| Formula | Case | Functional | Remark | Quadrupole coupling C_Q of ¹⁷O [MHz] | Field-gradient asymmetry η |
|---|---|---|---|---|---|
| amorphous form of InGaZnO4 | O atom (bonded to 1 In and 2 Ga; 3.70 Å from the defect) at an O vacancy (charge +2; the missing O was bonded to 3 In and 1 Zn; nearest metals In at 2.2 Å, Zn at 2.3 Å, In at 2.4 Å, In at 2.6 Å and Ga at 3.1 Å) | r2SCAN | such values missed their lab check; a learned potential made the glass | 5.75 | 0.07 |